Computed values

Calculations on the clean InP(110) surface after uptake of 1.4 I atoms/nm² (surface area of 1.47 nm² per cell) with r2SCAN+rVV10 yield a mean Bader charge (added I bonded to 1 P) of -0.16 e and a mean I-P bond length (added I bonded to 1 P) of 2.462 Å.

With r2SCAN+rVV10, we obtain for GaN(10-10), with one NH2 on each top Ga and one H on each top N, after replacing 1.0 NH2 per nm² by F (0.99 nm² cell) a mean Bader charge (added F bonded to 1 Ga) of -0.78 e and a mean F-Ga bond length (added F bonded to 1 Ga) of 1.809 Å.